Relaxed structures from a DFT study of a neutral Ga atom on Al's site in H-covered AlN(000-1)

They can include metastable forms and reference structures, such as a clean host or a free molecule. Learned potentials proposed many of the starting structures, and made any amorphous part.

A slab (Al59GaH27N63), relaxed in r2SCAN+rVV10 with the first 45 atoms held:
150
Lattice="10.7519 0 0 -5.3759 9.3114 0 0 0 27.5" pbc="T T F"
H 3.158 0.852 6
H 8.435 2.309 6
H -0.841 3.047 6
H -2.218 3.955 6
H 3.059 5.413 6
H 4.535 6.151 6
H 3.158 7.059 6
H -2.317 8.517 6
H -0.841 9.255 6
N 3.584 0 6.337
N -1.792 3.104 6.337
N 3.584 6.208 6.337
H 8.96 0 6.707
H 0.896 1.552 6.707
H 6.272 1.552 6.707
H 3.584 3.104 6.707
H 0.896 4.656 6.707
H 6.272 4.656 6.707
H -1.792 6.208 6.707
H -4.48 7.76 6.707
H 0.896 7.76 6.707
Al 3.584 0 8.287
Al 8.96 0 8.287
Al 0.896 1.552 8.287
Al 6.272 1.552 8.287
Al -1.792 3.104 8.287
Al 3.584 3.104 8.287
Al 0.896 4.656 8.287
Al 6.272 4.656 8.287
Al -1.792 6.208 8.287
Al 3.584 6.208 8.287
Al -4.48 7.76 8.287
Al 0.896 7.76 8.287
N 1.792 0 8.875
N 7.168 0 8.875
N -0.896 1.552 8.875
N 4.48 1.552 8.875
N 1.792 3.104 8.875
N 7.168 3.104 8.875
N -0.896 4.656 8.875
N 4.48 4.656 8.875
N -3.584 6.208 8.875
N 1.792 6.208 8.875
N -0.896 7.76 8.875
N 4.48 7.76 8.875
Al 1.794 0 10.761
Al 7.167 0 10.753
Al -0.897 1.554 10.762
Al 4.48 1.55 10.761
Al 1.791 3.104 10.753
Al 7.17 3.104 10.761
Al -0.897 4.654 10.762
Al 4.479 4.658 10.762
Al -3.584 6.207 10.753
Al 1.794 6.208 10.761
Al -0.896 7.761 10.762
Al 4.479 7.757 10.761
N 3.584 0 11.378
N 8.961 0 11.371
N 0.896 1.55 11.376
N 6.272 1.554 11.378
N -1.793 3.104 11.38
N 3.586 3.104 11.372
N 0.896 4.658 11.376
N 6.272 4.654 11.377
N -1.791 6.208 11.373
N 3.583 6.208 11.381
N -4.48 7.761 11.375
N 0.896 7.758 11.377
Al 8.96 0 13.25
Al 3.585 3.104 13.25
Al 3.581 0 13.259
Al 0.898 1.549 13.259
Al 6.274 1.556 13.259
Al 8.955 3.104 13.261
Al 0.898 4.66 13.258
Al 6.274 4.652 13.26
Al -1.792 6.207 13.252
Al 3.58 6.208 13.263
Al -4.478 7.762 13.256
Al 0.898 7.756 13.26
N 7.17 0 13.868
N 4.478 1.554 13.87
N 9.853 1.55 13.866
N 1.795 3.106 13.865
N 7.168 3.104 13.891
N -0.896 4.657 13.87
N 4.479 4.654 13.869
N -3.582 6.208 13.868
N 1.792 6.208 13.891
N -0.897 7.758 13.869
N 4.48 7.762 13.87
N -3.583 9.309 13.882
Al 7.157 0.001 15.744
Al 4.483 1.544 15.747
Al -0.894 1.56 15.742
Al 1.785 3.107 15.742
Al -0.89 4.645 15.747
Al 4.485 4.665 15.745
Al 7.158 6.208 15.744
Al -0.891 7.768 15.745
Al 4.486 7.753 15.747
Al 7.168 3.104 15.788
Al 1.792 6.208 15.788
Al -3.581 9.306 15.774
N 0.892 1.56 16.336
N 3.597 0 16.376
N 8.959 0.001 16.378
N 6.262 1.538 16.373
N -1.776 3.102 16.377
N 3.584 3.105 16.378
N 0.89 4.641 16.377
N 6.264 4.67 16.371
N -1.791 6.207 16.374
N 3.6 6.209 16.372
N 6.266 7.749 16.376
N 0.888 7.774 16.371
Al 3.591 3.11 18.237
Al -1.791 6.206 18.232
Al 3.575 9.309 18.237
Ga 0.934 1.486 18.291
Al 6.303 1.611 18.265
Al 8.886 3.108 18.269
Al 6.305 4.599 18.263
Al 0.93 4.722 18.27
Al 3.518 6.21 18.264
Al 0.929 7.703 18.263
Al -4.446 7.806 18.269
Al -1.849 9.306 18.269
N 7.159 0 18.833
N 4.478 1.552 18.832
N 7.161 3.106 18.809
N -0.895 4.655 18.834
N 4.485 4.664 18.833
N 1.794 6.215 18.809
N 7.17 6.201 18.832
N -0.891 7.755 18.832
N 4.481 7.761 18.832
N 9.81 1.553 18.864
N 1.814 3.144 18.864
N -3.556 9.263 18.866
H 9.816 1.542 19.884
H 4.47 1.562 19.854
H 1.82 3.133 19.885
H -0.903 4.668 19.856
H 4.479 4.651 19.855
H -3.568 6.203 19.854
H -0.899 7.744 19.854
H 4.476 7.773 19.854
H 1.797 9.31 19.855

A slab (Al59GaH27N63), relaxed in r2SCAN+rVV10 with the first 45 atoms held:
150
Lattice="10.7519 0 0 -5.3759 9.3114 0 0 0 27.5" pbc="T T F"
H 3.158 0.852 6
H 8.435 2.309 6
H -0.841 3.047 6
H -2.218 3.955 6
H 3.059 5.413 6
H 4.535 6.151 6
H 3.158 7.059 6
H -2.317 8.517 6
H -0.841 9.255 6
N 3.584 0 6.337
N -1.792 3.104 6.337
N 3.584 6.208 6.337
H 8.96 0 6.707
H 0.896 1.552 6.707
H 6.272 1.552 6.707
H 3.584 3.104 6.707
H 0.896 4.656 6.707
H 6.272 4.656 6.707
H -1.792 6.208 6.707
H -4.48 7.76 6.707
H 0.896 7.76 6.707
Al 3.584 0 8.287
Al 8.96 0 8.287
Al 0.896 1.552 8.287
Al 6.272 1.552 8.287
Al -1.792 3.104 8.287
Al 3.584 3.104 8.287
Al 0.896 4.656 8.287
Al 6.272 4.656 8.287
Al -1.792 6.208 8.287
Al 3.584 6.208 8.287
Al -4.48 7.76 8.287
Al 0.896 7.76 8.287
N 1.792 0 8.875
N 7.168 0 8.875
N -0.896 1.552 8.875
N 4.48 1.552 8.875
N 1.792 3.104 8.875
N 7.168 3.104 8.875
N -0.896 4.656 8.875
N 4.48 4.656 8.875
N -3.584 6.208 8.875
N 1.792 6.208 8.875
N -0.896 7.76 8.875
N 4.48 7.76 8.875
Al 1.794 0 10.761
Al 7.168 0 10.753
Al 4.479 1.55 10.762
Al -0.897 1.554 10.762
Al 1.792 3.104 10.753
Al 7.17 3.104 10.76
Al -0.897 4.654 10.762
Al 4.479 4.658 10.762
Al -3.584 6.208 10.753
Al 1.794 6.208 10.76
Al -0.897 7.761 10.762
Al 4.479 7.758 10.762
N 3.583 0 11.379
N 8.961 0 11.373
N 0.896 1.55 11.376
N 6.272 1.554 11.376
N -1.793 3.104 11.381
N 3.585 3.104 11.372
N 0.896 4.658 11.376
N 6.272 4.654 11.376
N -1.791 6.208 11.373
N 3.583 6.208 11.379
N -4.48 7.761 11.377
N 0.896 7.758 11.377
Al 3.58 -0.001 13.261
Al 8.96 0 13.252
Al 0.897 1.548 13.257
Al 6.275 1.555 13.257
Al 3.584 3.104 13.251
Al 8.956 3.104 13.263
Al 0.898 4.66 13.257
Al 6.275 4.652 13.258
Al -1.792 6.208 13.252
Al 3.579 6.208 13.261
Al -4.478 7.764 13.26
Al 0.898 7.756 13.26
N 1.792 0.001 13.891
N 7.17 0 13.868
N 4.48 1.552 13.865
N 9.855 1.55 13.869
N 1.791 3.104 13.864
N 7.167 3.104 13.891
N -0.897 4.657 13.869
N 4.48 4.656 13.865
N -3.582 6.207 13.868
N 1.792 6.207 13.891
N -0.897 7.758 13.869
N 4.479 7.761 13.869
Al 7.158 0 15.745
Al 4.488 1.539 15.74
Al -0.891 1.561 15.745
Al 1.776 3.104 15.739
Al -0.891 4.647 15.745
Al 4.488 4.669 15.74
Al 7.158 6.208 15.744
Al -0.891 7.768 15.745
Al 4.486 7.751 15.745
Al 1.793 0.002 15.788
Al 7.166 3.104 15.788
Al 1.793 6.206 15.789
N 3.584 3.104 16.334
N 3.601 0 16.376
N 8.96 0 16.373
N 6.263 1.537 16.376
N 0.888 1.567 16.376
N -1.777 3.104 16.372
N 0.888 4.641 16.376
N 6.263 4.67 16.376
N -1.792 6.208 16.373
N 3.601 6.207 16.376
N 6.265 7.747 16.372
N 0.889 7.772 16.372
Al 8.96 0 18.231
Ga 3.584 3.104 18.247
Al -1.792 6.208 18.231
Al 0.922 1.49 18.269
Al 6.313 1.606 18.269
Al 8.892 3.104 18.264
Al 6.313 4.602 18.269
Al 0.922 4.718 18.269
Al 3.517 6.216 18.269
Al 0.93 7.701 18.264
Al -4.446 7.818 18.264
Al -1.859 9.303 18.269
N 1.792 0 18.809
N 9.85 1.551 18.833
N 7.168 3.104 18.81
N -0.902 4.657 18.833
N -3.58 6.213 18.833
N 1.792 6.208 18.809
N -0.893 7.754 18.833
N 4.482 7.765 18.833
N 1.796 9.307 18.833
N 4.505 1.509 18.862
N 1.742 3.104 18.862
N 4.505 4.699 18.862
H 4.486 1.54 19.882
H 9.842 1.54 19.855
H 1.779 3.104 19.882
H -0.91 4.668 19.855
H 4.487 4.667 19.882
H -3.566 6.214 19.855
H -0.899 7.741 19.855
H 4.476 7.778 19.855
H 1.81 9.305 19.855

A slab (Al59GaH27N63), relaxed in r2SCAN+rVV10 with the first 45 atoms held:
150
Lattice="10.7519 0 0 -5.3759 9.3114 0 0 0 27.5" pbc="T T F"
H 3.158 0.852 6
H 8.435 2.309 6
H -0.841 3.047 6
H -2.218 3.955 6
H 3.059 5.413 6
H 4.535 6.151 6
H 3.158 7.059 6
H -2.317 8.517 6
H -0.841 9.255 6
N 3.584 0 6.337
N -1.792 3.104 6.337
N 3.584 6.208 6.337
H 8.96 0 6.707
H 0.896 1.552 6.707
H 6.272 1.552 6.707
H 3.584 3.104 6.707
H 0.896 4.656 6.707
H 6.272 4.656 6.707
H -1.792 6.208 6.707
H -4.48 7.76 6.707
H 0.896 7.76 6.707
Al 3.584 0 8.287
Al 8.96 0 8.287
Al 0.896 1.552 8.287
Al 6.272 1.552 8.287
Al -1.792 3.104 8.287
Al 3.584 3.104 8.287
Al 0.896 4.656 8.287
Al 6.272 4.656 8.287
Al -1.792 6.208 8.287
Al 3.584 6.208 8.287
Al -4.48 7.76 8.287
Al 0.896 7.76 8.287
N 1.792 0 8.875
N 7.168 0 8.875
N -0.896 1.552 8.875
N 4.48 1.552 8.875
N 1.792 3.104 8.875
N 7.168 3.104 8.875
N -0.896 4.656 8.875
N 4.48 4.656 8.875
N -3.584 6.208 8.875
N 1.792 6.208 8.875
N -0.896 7.76 8.875
N 4.48 7.76 8.875
Al 7.168 0 10.754
Al 4.48 1.549 10.761
Al 9.854 1.553 10.761
Al 1.792 3.104 10.754
Al 7.17 3.104 10.762
Al -0.898 4.654 10.761
Al 4.48 4.658 10.761
Al -3.584 6.207 10.754
Al 1.794 6.209 10.76
Al -0.897 7.762 10.763
Al 4.479 7.757 10.763
Al -3.582 9.31 10.76
N 3.583 0 11.381
N 8.961 0 11.374
N 0.894 1.547 11.371
N 6.272 1.554 11.379
N -1.793 3.104 11.381
N 3.588 3.104 11.367
N 0.894 4.66 11.371
N 6.272 4.654 11.378
N -1.791 6.208 11.374
N 3.583 6.207 11.381
N -4.48 7.761 11.378
N 0.896 7.758 11.378
Al 3.592 3.104 13.243
Al 3.58 0.001 13.265
Al 0.894 1.542 13.25
Al 6.275 1.555 13.261
Al 8.957 3.104 13.264
Al 0.894 4.666 13.251
Al 6.275 4.652 13.262
Al -1.792 6.209 13.253
Al 3.579 6.207 13.265
Al -4.478 7.762 13.261
Al 0.898 7.757 13.261
Al 3.584 9.31 13.253
N 1.794 3.104 13.818
N 1.791 0 13.892
N 7.17 0 13.87
N 9.855 1.55 13.871
N 4.48 1.554 13.872
N 7.169 3.104 13.893
N -0.896 4.658 13.871
N 4.48 4.654 13.872
N -3.582 6.208 13.871
N 1.791 6.207 13.892
N -0.897 7.759 13.872
N 4.479 7.76 13.873
Al 7.158 -0.001 15.748
Al 4.493 1.54 15.75
Al -0.899 1.556 15.748
Ga 1.781 3.104 15.744
Al -0.899 4.652 15.748
Al 4.493 4.668 15.75
Al 7.158 6.209 15.748
Al 7.168 3.104 15.792
Al 1.792 6.216 15.79
Al -0.891 7.769 15.75
Al 4.485 7.75 15.75
Al -3.585 9.303 15.789
N 3.598 0.002 16.378
N 0.865 1.526 16.397
N 6.27 1.536 16.377
N -1.775 3.104 16.377
N 3.631 3.104 16.398
N 0.865 4.682 16.397
N 6.27 4.671 16.377
N -1.796 6.212 16.379
N 3.598 6.206 16.378
N 6.263 7.742 16.379
N 0.887 7.777 16.379
N 3.58 9.308 16.379
Al 8.96 0 18.237
Al -1.792 6.208 18.237
Al 3.518 0 18.272
Al 0.928 1.488 18.284
Al 6.307 1.609 18.27
Al 3.591 3.104 18.251
Al 8.895 3.104 18.27
Al 6.307 4.599 18.27
Al 0.927 4.72 18.284
Al 3.518 6.208 18.272
Al 0.931 7.703 18.271
Al -4.445 7.817 18.271
N 7.168 0.001 18.839
N 4.484 1.548 18.846
N 9.853 1.552 18.845
N 1.792 3.104 18.836
N 7.169 3.104 18.812
N -0.899 4.656 18.845
N 4.484 4.66 18.846
N -3.584 6.207 18.839
N 1.795 6.212 18.825
N -0.894 7.759 18.836
N 4.482 7.76 18.836
N -3.581 9.307 18.825
H 7.183 0 19.861
H 4.482 1.55 19.868
H 9.832 1.541 19.867
H 1.805 3.103 19.858
H -0.92 4.667 19.867
H 4.483 4.658 19.868
H -3.569 6.208 19.861
H -0.902 7.747 19.859
H 4.474 7.773 19.859

A slab (Al59GaH27N63), relaxed in r2SCAN+rVV10 with the first 45 atoms held:
150
Lattice="10.7519 0 0 -5.3759 9.3114 0 0 0 27.5" pbc="T T F"
H 3.158 0.852 6
H 8.435 2.309 6
H -0.841 3.047 6
H -2.218 3.955 6
H 3.059 5.413 6
H 4.535 6.151 6
H 3.158 7.059 6
H -2.317 8.517 6
H -0.841 9.255 6
N 3.584 0 6.337
N -1.792 3.104 6.337
N 3.584 6.208 6.337
H 8.96 0 6.707
H 0.896 1.552 6.707
H 6.272 1.552 6.707
H 3.584 3.104 6.707
H 0.896 4.656 6.707
H 6.272 4.656 6.707
H -1.792 6.208 6.707
H -4.48 7.76 6.707
H 0.896 7.76 6.707
Al 3.584 0 8.287
Al 8.96 0 8.287
Al 0.896 1.552 8.287
Al 6.272 1.552 8.287
Al -1.792 3.104 8.287
Al 3.584 3.104 8.287
Al 0.896 4.656 8.287
Al 6.272 4.656 8.287
Al -1.792 6.208 8.287
Al 3.584 6.208 8.287
Al -4.48 7.76 8.287
Al 0.896 7.76 8.287
N 1.792 0 8.875
N 7.168 0 8.875
N -0.896 1.552 8.875
N 4.48 1.552 8.875
N 1.792 3.104 8.875
N 7.168 3.104 8.875
N -0.896 4.656 8.875
N 4.48 4.656 8.875
N -3.584 6.208 8.875
N 1.792 6.208 8.875
N -0.896 7.76 8.875
N 4.48 7.76 8.875
Al 1.794 0 10.762
Al 7.168 0 10.754
Al -0.898 1.555 10.761
Al 4.48 1.551 10.761
Al 1.792 3.105 10.752
Al 7.17 3.104 10.762
Al -0.897 4.654 10.763
Al 4.479 4.657 10.763
Al 1.794 6.208 10.762
Al 7.168 6.206 10.752
Al -0.895 7.761 10.761
Al 4.478 7.757 10.761
N 3.586 0 11.374
N 8.962 0 11.374
N 0.894 1.553 11.37
N 6.272 1.554 11.379
N -1.793 3.104 11.382
N 3.585 3.103 11.374
N 0.896 4.658 11.378
N 6.272 4.653 11.378
N -1.791 6.208 11.374
N 3.583 6.207 11.382
N 0.896 7.758 11.378
N 6.27 7.758 11.371
Al 0.894 1.556 13.25
Al 6.27 7.756 13.25
Al 3.588 0 13.253
Al 8.961 0 13.254
Al 6.275 1.555 13.261
Al 3.584 3.103 13.253
Al 8.955 3.105 13.264
Al 0.898 4.66 13.261
Al 6.273 4.651 13.262
Al -1.793 6.209 13.254
Al 3.579 6.207 13.265
Al 0.899 7.756 13.262
N 1.792 0 13.836
N 7.171 0 13.871
N -0.896 1.551 13.872
N 4.479 1.552 13.872
N 1.793 3.103 13.871
N 7.168 3.104 13.892
N -0.897 4.658 13.872
N 4.479 4.653 13.872
N -3.583 6.208 13.872
N 1.792 6.208 13.892
N -0.897 7.759 13.872
N 4.48 7.761 13.873
Al 7.159 0 15.749
Al 1.782 3.112 15.749
Al -0.891 4.648 15.749
Al 4.485 4.663 15.75
Al 7.158 6.2 15.749
Al 4.479 7.747 15.75
Ga 1.792 0 15.782
Al 4.492 1.547 15.75
Al -0.897 1.565 15.75
Al 7.168 3.104 15.79
Al 1.792 6.208 15.79
Al -0.884 7.765 15.75
N 3.643 0 16.4
N 8.961 0 16.379
N 6.269 1.54 16.378
N 0.867 1.603 16.4
N -1.78 3.108 16.377
N 3.583 3.102 16.379
N 0.887 4.647 16.378
N 6.263 4.664 16.377
N -1.793 6.209 16.379
N 3.596 6.204 16.377
N 6.243 7.708 16.4
N 0.893 7.772 16.377
Al 8.961 0 18.238
Al 3.584 3.103 18.238
Al -1.792 6.208 18.238
Al 3.521 0 18.286
Al 0.928 1.498 18.287
Al 6.306 1.61 18.27
Al 8.892 3.104 18.27
Al 6.306 4.597 18.27
Al 0.93 4.715 18.27
Al 3.516 6.207 18.27
Al 0.93 7.701 18.27
Al -4.448 7.814 18.287
N 1.792 0 18.82
N 7.167 0 18.836
N 4.483 1.555 18.846
N 9.852 1.553 18.846
N 1.793 3.108 18.846
N 7.168 3.104 18.816
N -0.895 4.655 18.836
N 4.481 4.657 18.836
N -3.583 6.204 18.846
N 1.792 6.208 18.816
N -0.893 7.757 18.846
N 4.476 7.759 18.846
H 7.181 0 19.859
H 9.831 1.542 19.868
H 4.483 1.578 19.868
H 1.813 3.12 19.868
H 4.474 4.645 19.858
H -0.902 4.667 19.858
H -3.562 6.192 19.868
H -0.893 7.733 19.868
H 4.455 7.77 19.868

A slab (Al59GaH27N63), relaxed in r2SCAN+rVV10 with the first 45 atoms held:
150
Lattice="10.7519 0 0 -5.3759 9.3114 0 0 0 27.5" pbc="T T F"
H 3.158 0.852 6
H 8.435 2.309 6
H -0.841 3.047 6
H -2.218 3.955 6
H 3.059 5.413 6
H 4.535 6.151 6
H 3.158 7.059 6
H -2.317 8.517 6
H -0.841 9.255 6
N 3.584 0 6.337
N -1.792 3.104 6.337
N 3.584 6.208 6.337
H 8.96 0 6.707
H 0.896 1.552 6.707
H 6.272 1.552 6.707
H 3.584 3.104 6.707
H 0.896 4.656 6.707
H 6.272 4.656 6.707
H -1.792 6.208 6.707
H -4.48 7.76 6.707
H 0.896 7.76 6.707
Al 3.584 0 8.287
Al 8.96 0 8.287
Al 0.896 1.552 8.287
Al 6.272 1.552 8.287
Al -1.792 3.104 8.287
Al 3.584 3.104 8.287
Al 0.896 4.656 8.287
Al 6.272 4.656 8.287
Al -1.792 6.208 8.287
Al 3.584 6.208 8.287
Al -4.48 7.76 8.287
Al 0.896 7.76 8.287
N 1.792 0 8.875
N 7.168 0 8.875
N -0.896 1.552 8.875
N 4.48 1.552 8.875
N 1.792 3.104 8.875
N 7.168 3.104 8.875
N -0.896 4.656 8.875
N 4.48 4.656 8.875
N -3.584 6.208 8.875
N 1.792 6.208 8.875
N -0.896 7.76 8.875
N 4.48 7.76 8.875
Al 1.795 3.11 10.749
Al 7.167 0 10.755
Al 4.478 1.55 10.764
Al 9.848 1.554 10.757
Al 7.169 3.104 10.762
Al -0.896 4.653 10.764
Al 4.48 4.658 10.764
Al -3.584 6.207 10.754
Al 1.795 6.209 10.762
Al -0.896 7.761 10.764
Al 4.48 7.758 10.764
Al -3.578 9.305 10.756
N 0.896 1.55 11.329
N 3.583 -0.001 11.384
N 8.96 0 11.376
N 6.271 1.554 11.38
N 3.585 3.104 11.376
N 8.958 3.104 11.383
N 0.896 4.658 11.38
N 6.272 4.654 11.379
N -1.79 6.207 11.376
N 3.583 6.208 11.383
N -4.48 7.761 11.38
N 0.896 7.758 11.379
Ga 0.899 1.547 13.258
Al 6.273 1.555 13.264
Al 3.592 3.108 13.255
Al 8.948 3.108 13.266
Al 0.898 4.668 13.263
Al 6.274 4.652 13.264
Al -1.792 6.207 13.256
Al 3.58 6.208 13.268
Al -4.478 7.754 13.264
Al 0.898 7.756 13.263
Al -1.788 9.307 13.267
Al 3.576 9.306 13.256
N 9.81 1.55 13.891
N 4.478 1.553 13.874
N 1.817 3.143 13.89
N 7.163 3.105 13.896
N -0.896 4.656 13.874
N 4.483 4.658 13.875
N -3.581 6.202 13.874
N 1.793 6.213 13.895
N -0.893 7.754 13.875
N 4.48 7.762 13.875
N -3.561 9.271 13.914
N 1.788 9.31 13.874
Al 7.157 -0.001 15.752
Al 4.485 1.543 15.753
Al -0.896 1.56 15.761
Al 1.784 3.108 15.76
Al 7.167 3.104 15.794
Al -0.891 4.647 15.752
Al 4.486 4.664 15.753
Al 1.792 6.208 15.794
Al 7.158 6.207 15.751
Al -0.89 7.768 15.752
Al 4.485 7.751 15.753
Al -3.581 9.306 15.805
N 3.604 -0.001 16.385
N 6.265 1.538 16.38
N 0.888 1.566 16.378
N -1.778 3.106 16.385
N 3.587 3.104 16.387
N 0.887 4.645 16.385
N 6.264 4.669 16.381
N -1.792 6.208 16.381
N 3.599 6.207 16.38
N 6.263 7.742 16.385
N 0.889 7.773 16.381
N 3.582 9.309 16.387
Al 3.586 3.104 18.243
Al -1.792 6.207 18.239
Al 3.583 9.31 18.243
Al 3.52 0 18.275
Al 0.929 1.495 18.271
Al 6.306 1.61 18.273
Al 8.892 3.105 18.275
Al 6.305 4.597 18.273
Al 0.929 4.715 18.275
Al 3.517 6.207 18.272
Al 0.93 7.701 18.273
Al -4.447 7.815 18.275
N 1.792 0 18.813
N 7.166 0 18.843
N -0.895 1.552 18.84
N 4.481 1.551 18.844
N 1.791 3.104 18.841
N 7.167 3.104 18.819
N -0.896 4.656 18.843
N 4.481 4.657 18.842
N -3.584 6.207 18.842
N 1.793 6.208 18.819
N -0.895 7.759 18.842
N 4.48 7.758 18.844
H 7.178 0 19.865
H 9.852 1.541 19.863
H 4.477 1.563 19.866
H 1.804 3.101 19.863
H 4.475 4.647 19.864
H -0.905 4.67 19.865
H -3.568 6.204 19.864
H -0.901 7.744 19.864
H 4.471 7.767 19.866

A slab (Al59GaH27N63), relaxed in r2SCAN+rVV10 with the first 45 atoms held:
150
Lattice="10.7519 0 0 -5.3759 9.3114 0 0 0 27.5" pbc="T T F"
H 3.158 0.852 6
H 8.435 2.309 6
H -0.841 3.047 6
H -2.218 3.955 6
H 3.059 5.413 6
H 4.535 6.151 6
H 3.158 7.059 6
H -2.317 8.517 6
H -0.841 9.255 6
N 3.584 0 6.337
N -1.792 3.104 6.337
N 3.584 6.208 6.337
H 8.96 0 6.707
H 0.896 1.552 6.707
H 6.272 1.552 6.707
H 3.584 3.104 6.707
H 0.896 4.656 6.707
H 6.272 4.656 6.707
H -1.792 6.208 6.707
H -4.48 7.76 6.707
H 0.896 7.76 6.707
Al 3.584 0 8.287
Al 8.96 0 8.287
Al 0.896 1.552 8.287
Al 6.272 1.552 8.287
Al -1.792 3.104 8.287
Al 3.584 3.104 8.287
Al 0.896 4.656 8.287
Al 6.272 4.656 8.287
Al -1.792 6.208 8.287
Al 3.584 6.208 8.287
Al -4.48 7.76 8.287
Al 0.896 7.76 8.287
N 1.792 0 8.875
N 7.168 0 8.875
N -0.896 1.552 8.875
N 4.48 1.552 8.875
N 1.792 3.104 8.875
N 7.168 3.104 8.875
N -0.896 4.656 8.875
N 4.48 4.656 8.875
N -3.584 6.208 8.875
N 1.792 6.208 8.875
N -0.896 7.76 8.875
N 4.48 7.76 8.875
Al 1.784 3.104 10.749
Al 1.794 0.001 10.763
Al 4.483 1.543 10.757
Al -0.898 1.554 10.764
Al 7.169 3.104 10.763
Al -0.897 4.654 10.764
Al 4.483 4.664 10.757
Al -3.584 6.208 10.754
Al 1.795 6.207 10.763
Al -0.896 7.761 10.764
Al 4.48 7.758 10.764
Al 1.792 9.31 10.755
N 3.585 3.104 11.324
N 3.583 -0.001 11.383
N 8.961 0 11.375
N 0.895 1.55 11.38
N 6.272 1.553 11.38
N 8.958 3.104 11.383
N 0.895 4.658 11.38
N 6.272 4.654 11.38
N -1.791 6.208 11.375
N 3.583 6.208 11.383
N -4.479 7.762 11.38
N 0.896 7.757 11.38
Al 8.96 0 13.256
Al 0.89 1.544 13.263
Al 6.282 1.551 13.263
Ga 3.584 3.104 13.25
Al 8.955 3.104 13.267
Al 0.89 4.664 13.264
Al 6.282 4.657 13.264
Al -1.792 6.208 13.255
Al 3.58 6.217 13.267
Al -4.477 7.764 13.264
Al 0.899 7.755 13.264
Al -1.796 9.302 13.267
N 1.793 0.001 13.895
N 4.502 1.514 13.891
N 9.85 1.549 13.875
N 1.748 3.104 13.89
N 7.167 3.104 13.895
N -0.902 4.659 13.875
N 4.502 4.694 13.891
N -3.578 6.211 13.874
N 1.793 6.207 13.895
N -0.895 7.753 13.875
N 4.481 7.766 13.875
N 1.798 9.307 13.874
Al 1.792 0 15.794
Al 7.159 0 15.752
Al 4.488 1.539 15.762
Al -0.891 1.56 15.753
Al 1.777 3.104 15.761
Al 7.168 3.104 15.794
Al -0.892 4.648 15.752
Al 4.488 4.669 15.762
Al 1.792 6.207 15.795
Al 7.159 6.208 15.752
Al -0.891 7.767 15.753
Al 4.485 7.752 15.752
N 8.96 0 16.383
N 6.268 1.538 16.385
N 0.886 1.563 16.385
N -1.776 3.104 16.38
N 3.584 3.104 16.379
N 0.887 4.645 16.385
N 6.268 4.67 16.385
N -1.792 6.208 16.383
N 3.598 6.211 16.385
N 6.265 7.746 16.38
N 0.889 7.773 16.38
N -1.777 9.308 16.385
Al 8.96 0 18.24
Al 3.584 3.104 18.239
Al -1.792 6.208 18.24
Al 0.929 1.493 18.276
Al 6.308 1.61 18.276
Al 8.893 3.104 18.273
Al 6.308 4.598 18.276
Al 0.929 4.715 18.276
Al 3.516 6.209 18.276
Al 0.93 7.702 18.273
Al -4.446 7.817 18.273
Al -1.859 9.31 18.276
N 1.792 -0.001 18.821
N 7.168 -0.001 18.843
N -0.896 1.553 18.842
N 4.48 1.551 18.841
N 1.792 3.104 18.841
N 7.169 3.104 18.821
N -0.896 4.655 18.842
N 4.48 4.656 18.841
N -3.584 6.209 18.842
N 1.792 6.209 18.821
N -0.895 7.759 18.842
N 4.481 7.76 18.842
H 9.846 1.541 19.864
H 4.472 1.565 19.863
H 1.808 3.103 19.863
H 4.472 4.642 19.863
H -0.906 4.667 19.864
H -3.569 6.212 19.864
H -0.9 7.745 19.864
H 4.476 7.774 19.864
H 1.807 9.307 19.865
